First-principles data

RhAl (rhodium aluminide) [Pm-3m], vanadium diffusion by exchange with a vacancy, on Al's site, paired with a vacancy of Al
functional: RPBE on r2SCAN geometries
remark: not checked against measurements
solute–vacancy binding energy (positive = attractive): 0.01 eV

HfO2 (hafnium(IV) oxide) [Pca2_1], polar orthorhombic structure, axes b < c < a, in shear on (001) along [010], other stresses relaxed
functional: r2SCAN
lowest zone-center optical phonon frequency at 10.5% shear strain (negative if imaginary): 2.21 THz

hexagonal lanthanum sesquioxide, Al_La-F_O complex, charge +1, on the O site with 6 La at 2.73 Å, atom: F with 5 La at 2.56 to 2.88 Å and 6 O at 2.95 to 3.21 Å, part of the defect
functional: HSE06 ΔSCF on r2SCAN geometries
remark: such values missed their lab check, which had only other elements
F 1s core-level binding energy shift relative to substitutional F on the O site in charge state +1: -0.35 eV

polar o-ZrO2 co-doped on the cation sublattice with Sr (3.12%) and Nb (6.25%), stress-free, one quasi-random Zr29Nb2SrO64 cell, single domain, axis 1 the long one and 3 along the polarization as counted from fluorite
functional: r2SCAN+rVV10
remark: not checked against measurements
elastic stiffness constant C44: 84 GPa
elastic stiffness constant C55: 85 GPa
elastic stiffness constant C66: 121 GPa

3C-SiC [F-43m], Ag on Si's site, 3C polytype, charge +1, spin 1, about C3v symmetry, nucleus: Si with 4 C at 1.87 to 1.89 Å, 3.76 Å from the atom with the most spin, mean of 3 alike
functional: DD-PBE0 on HSE06 geometries
net spin within the atom's Voronoi cell: 0.004 electrons

amorphous Ga-Zn mixed oxide with a molar Ga-to-Zn ratio of 1:2, O atom (of a hydroxyl; neighbours Ga at 2.02 Å (which has 4 O), Zn at 2.03 Å (4 O), Zn at 2.24 Å (5 O); H at 0.970 Å; 0.97 Å from the defect) at an O vacancy holding two H (charge +2; as one H on metal and a hydroxyl; the missing O was bonded to 1 Ga and 3 Zn; nearest metals Ga at 1.7 Å, Zn at 2.3 Å, Zn at 2.8 Å, Zn at 3.0 Å and Zn at 3.4 Å)
functional: r2SCAN ΔSCF
remark: a learned potential made the glass; without the cell's charged background, about 0.2 eV higher per unit of positive charge
EB(O 1s) − ⟨EB(O 1s, defect-free film)⟩: 2.15 eV

V_O + F near the interface of amorphous Al2O3 on beta-Ga2O3(-201), 1.4 Å into the amorphous Al2O3 from interface 1
functional: HISS
remark: one site in one model; shallow levels aren't counted
stable charge across the gap of β-Ga2O3: 1 e

V_W near the a-HfO2/1L-WSe2 interface, 3.2 Å into the monolayer WSe2 from interface 2, at a site bonded to 6 Se
functional: HISS
remark: one site in one model; one charge is only metastable; the same calculation in HSE06 missed its lab check
Fermi level at the +1/0 charge-state crossover, relative to the monolayer WSe2 VBM: -0.09 eV

non-crystalline In–Ga–Zn oxide with [In]:[Ga]:[Zn] = 2:3:1, Ga atom (bonded to 4 O at 1.81 to 1.89 Å) (the highest in coupling of 3 such), defect-free, quenched sample 4
functional: LAK on r2SCAN geometries
remark: such values missed their lab check; a learned potential made the glass
⁷¹Ga NMR quadrupolar coupling parameter C_Q: -13.1 MHz

stibnite (diantimony trisulfide), point defect Li_i
functional: HSE06
nearest-neighbor Li-S distance (charge state +1): 2.35 Å

α-cristobalite SiO2(101) with a single-silanol surface concentration of 4.9 × 10¹⁴ cm⁻², reaction O-GaMe2* + Me2NNH2 → O-GaMe(NHNMe2)* + CH4 (co-reactant's ligand exchange; following O-H* + GaMe3 → O-GaMe2* + CH4; the grafted Ga is bonded to one O and one OH of the surface), 1.63 nm² cell
functional: transition-state theory on RPBE//r2SCAN+rVV10
remark: r2SCAN+rVV10 missed its lab check on barriers
log10 surface reaction rate constant (s⁻¹, from the adsorbed state, 100 °C): -4.5
log10 surface reaction rate constant (s⁻¹, from the adsorbed state, 200 °C): -1.1
log10 surface reaction rate constant (s⁻¹, from the adsorbed state, 300 °C): 1.1
log10 surface reaction rate constant (s⁻¹, from the adsorbed state, 400 °C): 2.7

one Au interstitial in organosilicate glass (SiCOH) with one CH3 per Si, mean over cells' lowest sites
functional: r2SCAN
remark: not checked against measurements; the glass is a bond-switching model; inside a band
E(2+/+) - E_VBM: -0.66 eV